Calculated properties

Q: What does r2SCAN meta-GGA give for LaBiO2Se(110) surface (space group Cmcm)?
A: The surface energy per unit area is 0.72 J m-2.

Task: estimate the Boltzmann equation in the hybrid HSE06 result for Na3AlAs2 (space group Ibam) (temperature: 300).
Answer: average lattice thermal conductivity at 300 K (HSE06) 1.06 W m-1 K-1, phonon thermal conductivity κ_ph in the direction where it is lowest, from the Boltzmann equation with HSE06 at 300 K 0.93 W m-1 K-1, highest-to-lowest directional ratio of lattice thermal conductivity κ_l at 300 K obtained by solving the BTE with HSE06 1.40, mean frequency-normalised phonon linewidth at 300 K from HSE06 Boltzmann transport 6.55 % and relative weight of the Wigner coherence term in κ_lat at 300 K (BTE with the HSE06 hybrid functional) 22.08 %

Task: estimate the r2SCAN meta-GGA result for Sc4TiB4N3 (space group P-3m1).
Answer: computed band gap 0.00 eV

Task: estimate the r2SCAN+rVV10 result for Pd2Pt(203) surface (space group Pnma).
Answer: WF 5.45 eV

Task: estimate the r2SCAN meta-GGA result for NiGe2(331) surface (space group Fm-3m) (non-spin-polarized).
Answer: surface energy per unit area 0.92 J m-2

Q: What does r2SCAN meta-GGA give for SrSc2O4 (space group Cmcm)?
A: The computed band gap is 3.32 eV.

Task: estimate the Eliashberg theory (on r2SCAN's linear response, with PBEsol's spin-orbit correction) result for TaSi2P4 (space group P63/mmc).
Answer: ξ_clean (r²SCAN, incl. spin-orbit coupling correction, if any) 39 nm, electron–phonon coupling constant times mean square phonon energy (r2SCAN, including any spin–orbit correction) 329 meV² and ω_log (r2SCAN, with any SOC correction) 11.6 meV

Task: estimate the HSE06 hybrid DFT result for Ag2Mg2CdSe4 (space group R-3m).
Answer: computed smallest valence-to-conduction band separation at the same k-point 1.49 eV

Task: estimate the r2SCAN meta-GGA result for Cu2AuTaTe4 (space group Pma2).
Answer: electronic contribution to the dielectric constant from r2SCAN 9.19

Q: What does HSE06 hybrid DFT give for PbCu9Cd3Sb3S13 (space group R3)?
A: The V/N is 21.1 Å³ per atom.

Q: What does r2SCAN meta-GGA give for CoNiB (space group Fmmm)?
A: The maximum local magnetic moment is 1.48 μB, the magnetization is 0.00 T, the abs((N_↑ − N_↓)/(N_↑ + N_↓)) at E_F is 0.00 % and the energetic preference for ferromagnetism over the lowest-lying alternative ordering is -44 meV per magnetic atom.

Task: estimate the Boltzmann equation in PET-MAD, on a structure that the potential relaxed and DFT didn't, with Si's mass set to 216 result for Be6SiS8 (space group P-42m) (temperature: 300, mass of: Si, mass: 216.0).
Answer: relative coherence contribution to the lattice thermal conductivity at 300 K (BTE, machine-learned potential, mass of one element modified) 0.58 %, MLP-BTE ratio of four-phonon to total scattering for heat-conducting modes at T = 300 K, with the mass of one atomic species altered 3.0 %, κ-weighted median phonon MFP at 300 K with mass substitution on one element (Boltzmann transport, ML force field) 245.9 nm, κ_L along a at 300 K (MLIP + BTE, one element's mass changed) 31.09 W m-1 K-1, lattice thermal conductivity along the b axis at 300 K from the Boltzmann transport equation using a machine-learning potential with the atomic mass of one element changed 31.09 W m-1 K-1 and MLIP-based κ_ph parallel to c at 300 K from the Peierls–Boltzmann equation, with one element assigned a different atomic mass 20.77 W m-1 K-1

Q: What does r2SCAN+rVV10 give for Ni2Zr3S6 (space group R3c)?
A: The bulk modulus B_0 is 94 GPa.

Task: estimate the r2SCAN meta-GGA result for HfZr3N4(01-12) surface (space group P3m1).
Answer: surface energy per unit area 2.11 J m-2

Q: What does r2SCAN+rVV10 give for Mn2TeS (space group Pmn2_1)?
A: The V/N is 25.1 Å³ per atom.

Task: estimate the r2SCAN meta-GGA result for Ir2Te5 (space group P-1).
Answer: V/N 24.8 Å³ per atom

Task: estimate the r2SCAN, from the optical spectrum result for 4Hb-TaS2 (space group P6_3/mmc).
Answer: ω_p,intra 3.53 eV

Q: What does HSE06+D3 give for 1T-TiCl2 (remark: the magnetic order is undecided)?
A: The net spin moment is 0.00 μB per atom.

Task: estimate the r2SCAN meta-GGA result for SrLaRu2O6 (space group Pmn2_1).
Answer: maximum local magnetic moment 0.88 μB, magnetization 0.28 T, abs((N_↑ − N_↓)/(N_↑ + N_↓)) at E_F 100 % and energetic preference for ferromagnetism over the lowest-lying alternative ordering 36 meV per magnetic atom

Task: estimate the G0W0@r2SCAN result for Al5SiO2N5 (space group P63mc).
Answer: smallest direct quasiparticle gap from G0W0 on top of r2SCAN 4.50 eV and difference between the direct and fundamental band gaps (G0W0 from r2SCAN) 0.16 eV

Task: estimate the r2SCAN+rVV10 result for Ba2FeSbS5 (space group Pnma).
Answer: maximum local magnetic moment 3.46 μB, magnetization 0.00 T and energetic preference for ferromagnetism over the lowest-lying alternative ordering -15 meV per magnetic atom

Task: estimate the r2SCAN+rVV10 result for Tl2Sn2S3(22-1) surface (space group C2/c).
Answer: surface energy per unit area 0.34 J m-2

Q: What does r2SCAN+U give for MnSnGeO6 (space group P-31c)?
A: The maximum local magnetic moment is 2.56 μB, the magnetization is 0.00 T and the energetic preference for ferromagnetism over the lowest-lying alternative ordering is -3 meV per magnetic atom.

Q: What does Boltzmann equation in r2SCAN+U give for NiAu2GeO4 (space group P2/m)?
A: The off-diagonal share of the phonon thermal conductivity at 300 K in an r2SCAN+U BTE calculation is 0.97 % and the mean phonon Γ/ω (r2SCAN+U, 300 K) is 1.1 %.

Task: estimate the r2SCAN+rVV10 result for Ba3P (space group P6_3/mcm) (remark: the magnetic order is undecided).
Answer: maximum local magnetic moment 0.05 μB, magnetization 0.04 T and abs((N_↑ − N_↓)/(N_↑ + N_↓)) at E_F 10 %

Q: What does r2SCAN meta-GGA give for the (102) surface of AgGaGeSiP4 (space group I-4)?
A: The surface energy per unit area is 0.79 J m-2.

Task: estimate the r2SCAN meta-GGA result for ScPt2Pb (space group P6_3/mmc).
Answer: net spin moment 0.00 μB per atom

Q: What does ensemble Monte Carlo (on r2SCAN's valleys corrected by HSE06) give for CdZn2Se3 (space group Cmc2_1) (bands: hse06, direction: fastest, kelvin: 300, field: 100, length: 50)?
A: The electron v_d,max is 1.83 10⁷ cm/s, the field strength at which the electron drift velocity rises to 90% of its maximum is 21 kV/cm, the electric field at peak electron drift velocity is 27 kV/cm, the electron velocity roll-off from the peak field E_p to 2E_p is 32 %, the v_drift (electrons, F = 100 kV/cm) is 0.84 10⁷ cm/s and the average carrier energy for electrons under a 100 kV/cm applied field is 1.234 eV.

Q: What does an optimally tuned hybrid give for BPON2 (space group Cc)?
A: The computed band gap is 8.37 eV.

Task: estimate the r2SCAN+U result for Ag3Cu8AuO6 (space group C2/m).
Answer: enthalpy of formation -0.46 eV atom⁻¹

Q: What does r2SCAN meta-GGA give for Mo3NiB3 (space group Cmcm) (spin-orbit: if heavy)?
A: The r2SCAN square-wire resistivity ρ (w = 8 nm, T = 300 K, any SOC correction included) is 33.9 micro-ohm cm.

Q: What does HSE06 hybrid DFT give for RbAuAl2Te4 (space group I4_1/acd)?
A: The computed band gap is 2.25 eV.